{"compound": "Ga", "space_group": "R-3m", "system": "at 3 GPa", "method": "DFT (r2SCAN)", "electronic DOS in a window of about ±0.4 eV centered on the Fermi energy [states/eV per atom]": 0.198}
{"compound": "Ca₂MgAu intermetallic", "space_group": "Cmmm, #65", "method": "DFT (r2SCAN)", "electronic DOS in a window of about ±0.4 eV centered on the Fermi energy [states/eV per atom]": 0.679}
{"compound": "Ti₂ZnAl₃ intermetallic", "space_group": "P6₃/mmc, #194", "method": "r2SCAN+D3(BJ)-ATM+SOC", "electronic DOS in a window of about ±0.4 eV centered on the Fermi energy [states/eV per atom]": 0.601}
{"compound": "Sn₂Ti₃S₅Se₅", "space_group": "P3m1, #156", "method": "r2SCAN+rVV10", "electronic DOS in a window of about ±0.4 eV centered on the Fermi energy [states/eV per atom]": 0.223}
{"compound": "Ni₃AgAu₂In₆ intermetallic", "space_group": "R-3, #148", "method": "HSE12", "electronic DOS in a window of about ±0.4 eV centered on the Fermi energy [states/eV per atom]": 0.340}
{"compound": "ordered Hf₀.₂₅Zr₀.₇₅Pt₂", "space_group": "Immm, #71", "method": "rVV10", "electronic DOS in a window of about ±0.4 eV centered on the Fermi energy [states/eV per atom]": 0.649}
{"compound": "SiSn", "space_group": "I213", "method": "TM", "electronic DOS in a window of about ±0.4 eV centered on the Fermi energy [states/eV per atom]": 0.378}
{"compound": "Hf₃ZrNi₂Ga₆ intermetallic", "space_group": "R3m, #160", "method": "DFT (r2SCAN)", "electronic DOS in a window of about ±0.4 eV centered on the Fermi energy [states/eV per atom]": 0.680, "highest phonon frequency at q = 0 for the cell used in the calculation [cm⁻¹]": 300.6, "energy relative to the composition-weighted average of Hf₂NiGa₃ and Zr₂NiGa₃ in their R-3m forms [meV/atom]": 0.668}
{"compound": "TaNb₃Mo₃Pt intermetallic", "space_group": "Pmmm, #47", "method": "r2SCAN+D3(BJ)-ATM", "electronic DOS in a window of about ±0.4 eV centered on the Fermi energy [states/eV per atom]": 0.671, "energy relative to the composition-weighted average of Nb₄Mo₃Pt and Ta₄Mo₃Pt in their Pmmm forms [meV/atom]": -0.716}
{"compound": "Ge", "method": "GFN1-xTB (tight binding)", "electronic DOS in a window of about ±0.4 eV centered on the Fermi energy [states/eV per atom]": 0.060}
{"compound": "Cd₅AuAg₂ intermetallic", "space_group": "Immm, #71", "method": "DFT (r2SCAN)", "electronic DOS in a window of about ±0.4 eV centered on the Fermi energy [states/eV per atom]": 0.244, "highest phonon frequency at q = 0 for the cell used in the calculation [cm⁻¹]": 160.6}
{"compound": "RuIrNi2Si8", "space_group": "P4/mmm", "method": "hybrid DFT (HSE06)", "electronic DOS in a window of about ±0.4 eV centered on the Fermi energy [states/eV per atom]": 0.233, "Hill-averaged shear modulus GH [GPa]": 46.77, "Young's modulus E in the Hill approximation [GPa]": 129.0, "elastic stiffness constant C11 [GPa]": 193.3, "elastic stiffness constant C12 [GPa]": 166.2, "elastic stiffness constant C13 [GPa]": 165.2}
{"compound": "PbGe5P6", "space_group": "Cm", "method": "HSE06+D3(BJ)", "electronic DOS in a window of about ±0.4 eV centered on the Fermi energy [states/eV per atom]": 0.056}
{"compound": "Pt₃RhCu₂Al₆ intermetallic", "space_group": "I4mm, #107", "system": "-1% biaxial strain in the (001) plane", "method": "DFT (r2SCAN)", "electronic DOS in a window of about ±0.4 eV centered on the Fermi energy [states/eV per atom]": 0.327, "strain-induced change in total energy [meV/atom]": 1.580, "mean in-plane normal stress in the tension-positive convention [GPa]": -1.736}
{"compound": "ordered Hf₁.₅Zr₀.₅Rh", "space_group": "P4mm, #99", "method": "hybrid DFT (HSE06)", "electronic DOS in a window of about ±0.4 eV centered on the Fermi energy [states/eV per atom]": 0.556}
{"compound": "Ga₅B₃N₆As₂", "space_group": "P3m1, #156", "method": "WC", "electronic DOS in a window of about ±0.4 eV centered on the Fermi energy [states/eV per atom]": 0.071}
{"compound": "tantalum aluminum gallium germanide (Ta₈AlGaGe₂)", "space_group": "P422, #89", "system": "+1.2% biaxial strain in the (001) plane", "method": "AM05", "electronic DOS in a window of about ±0.4 eV centered on the Fermi energy [states/eV per atom]": 0.614}
{"compound": "In₁₀PN", "space_group": "P2/m, #10", "method": "DFT (PBEsol)", "remark": "doubtful: the cells may differ in a second way, such as a distortion that only some of them made, so their differences needn't come from the stated change", "electronic DOS in a window of about ±0.4 eV centered on the Fermi energy [states/eV per atom]": 0.355}
{"compound": "Pt₃Au₆ZnHg₂ intermetallic", "space_group": "Cmm2, #35", "system": "-1% biaxial strain in the (100) plane", "method": "HSEsol", "electronic DOS in a window of about ±0.4 eV centered on the Fermi energy [states/eV per atom]": 0.244, "mean in-plane normal stress in the tension-positive convention [GPa]": -1.313}
{"compound": "BaSrCuO2Se", "space_group": "I4/mmm", "method": "HSEsol", "electronic DOS in a window of about ±0.4 eV centered on the Fermi energy [states/eV per atom]": 0.198}
{"compound": "Sr2Au2Sn", "space_group": "C2/m", "method": "rev-vdW-DF2", "electronic DOS in a window of about ±0.4 eV centered on the Fermi energy [states/eV per atom]": 0.357}
{"compound": "molybdenum gallium antimonide (MoGaSb)", "space_group": "I4mm, #107", "method": "DFT (PBEsol)", "electronic DOS in a window of about ±0.4 eV centered on the Fermi energy [states/eV per atom]": 0.261, "highest phonon frequency at q = 0 for the cell used in the calculation [cm⁻¹]": 237.4}
{"compound": "tantalum tungsten boride (TaWB₂)", "space_group": "C2, #5", "method": "DFT (PBEsol)", "electronic DOS in a window of about ±0.4 eV centered on the Fermi energy [states/eV per atom]": 0.326, "highest phonon frequency at q = 0 for the cell used in the calculation [cm⁻¹]": 681.2}
{"compound": "PbSi7C2Ge6", "space_group": "Imm2", "system": "+1.6% uniaxial strain along [001], other dimensions held", "method": "DFT (PBEsol)", "electronic DOS in a window of about ±0.4 eV centered on the Fermi energy [states/eV per atom]": 0.245, "strain-induced change in total energy [meV/atom]": 1.740, "σ_uniaxial (tensile > 0) [GPa]": 1.835}